Computed values

Within r2SCAN0, orthorhombic RuAl2 intermetallic (space group Fddd) (uniaxial strain ε = +1% along [100]) is found to have a computed smallest direct gap of 2.530 eV.

tetragonal potassium strontium aluminum germanide (KSrAl7Ge) (space group P4mm) was studied in PBE, where its formation energy equals -0.13 eV/atom.

tetragonal ordered InP0.5As0.5 (space group P-4m2) (uniaxial strain ε = -1% along [001]) was studied in SevenNet-l3i5+D3(BJ) (machine-learned potential), where its lowest optical phonon at the zone centre (negative if imaginary) equals 56.90 cm⁻¹.

Within r2SCAN, α-Zr (space group P63/mmc) is found to have a density of states within about 0.2 eV of the Fermi level of 0.844 states/eV per atom, a mean Fermi velocity of 3.418 10⁵ m/s and an energy relative to the bcc structure of -117.2 meV/atom.

Within PBE, GeSi2O6 (space group C222) (-1% uniaxial strain along [100]) is found to have a volume of 15.1 Å³/atom.

Within LDA, Cs4Cr2S5 (space group Cm) is found to have a largest spin moment on one atom of 3.166 μB.

As measured, SiC (3C, F-43m) has a smallest direct gap of 5.8 eV (X5v-X1c critical point transition, assigned with band calculation, reflectivity). Within HSE06+D3(BJ), 4H-SiC is found to have a computed smallest direct gap of 4.422 eV.

trigonal ordered MoS0.25Se1.75 (space group P3m1) was studied in r2SCAN (remark: doubtful: it includes the strain energy of another functional's geometry), where its formation energy equals -0.76 eV/atom.

Within WC, tetragonal Fe2CoPt2 intermetallic (space group I4mm) (remark: doubtful: it includes the strain energy of another functional's geometry) is found to have a formation energy of -0.07 eV/atom.

Within PET-OMAD-S (machine-learned potential), monoclinic ordered Ta0.5Nb0.5Mo2P3 (space group Cm) ((100) biaxial strain, ε = -3%) is found to have an energy relative to the unstrained cell of 30.46 meV/atom and a mean in-plane stress, positive in tension of -10.67 GPa.

Within LDA, WMoSe2Te2 (space group P-6m2) (+0.75% biaxial strain in the (0001) plane) is found to have a mean electron effective mass of 0.65 m_e.

tetragonal strontium lead titanium oxide (Sr2PbTi3O9) (space group P4/mmm) ((001) biaxial strain, ε = -1%) was studied in r2SCAN, where its strain normal to the (001) plane equals 0.700 %.

tetragonal hafnium molybdenum selenide (HfMoSe5) (space group I4mm) (under 2 GPa pressure) was studied in revPBE, where its density of states within about 0.2 eV of the Fermi level equals 0.602 states/eV per atom.

Within SevenNet-0 (machine-learned potential), hexagonal HfSiC2 (space group P63mc) ((0001) biaxial strain, ε = -0.8%) is found to have an energy relative to the unstrained cell of 1.515 meV/atom and a mean in-plane stress, positive in tension of -2.398 GPa.

Ca4Au2PbBi (space group R-3m) was studied in LDA (remark: doubtful), where its density of states within about 0.2 eV of the Fermi level equals 0.345 states/eV per atom.

Within r2SCAN+rVV10, MgRuO3 (space group C2/c) (remark: doubtful: it includes the strain energy of another functional's geometry) is found to have a formation energy of -1.82 eV/atom.

rhombohedral tantalum niobium carbide (TaNb3C3) (space group R3m) ((0001) biaxial strain, ε = +1%) was studied in PBE, where its lattice constant a equals 3.171 Å, its lattice constant c equals 30.56 Å, its density equals 9.280 g/cm³, its mean distance to the nearest neighbour equals 2.208 Å, its shortest distance from Ta to its first shell of neighbours equals 2.155 Å and its longest distance from Ta to its first shell of neighbours equals 2.155 Å.

orthorhombic hafnium vanadium silicide (HfV3Si4) (space group Pmm2) was studied in PET-OMAD-S (machine-learned potential), where its volume equals 14.0 Å³/atom.

Within PBE, orthorhombic Ag5In3Bi4 intermetallic (space group Pmm2) (lattice fixed to that of Ag5In3Sb4) is found to have a density of states within about 0.4 eV of the Fermi level of 0.394 states/eV per atom.

As measured, unstrained MnO2 (pyrolusite, P42/mnm) has a band gap of 0.25 eV. Within r2SCAN, ramsdellite MnO2 (space group Pnma) (+3% biaxial strain in the (001) plane) is found to have a computed smallest direct gap of 1.697 eV.

orthorhombic In6P5As (space group C222) ((001) biaxial strain, ε = +1%) was studied in PET-OMAD-S (machine-learned potential), where its volume equals 26.1 Å³/atom.

Within PBE+D3, hexagonal Li3Bi intermetallic (space group P63/mmc) (uniaxial strain ε = -2.4% along [0001]) is found to have a hole mass (harmonic mean over directions) of 0.259 m_e.

rhombohedral Hg2AsBr (space group R3m) (lattice fixed to that of Hg2AsI) was studied in PBE+D3(BJ), where its mean distance to the nearest neighbour equals 2.682 Å and its mean distance from the Br site to its 4 nearest neighbours equals 3.101 Å.

A 2D slab of ordered InSe0.5S0.5 (in-plane ε_xx = ε_yy = +0.5%) was studied in optB88-vdW, where its hole mass (harmonic mean over directions) equals 3.219 m_e.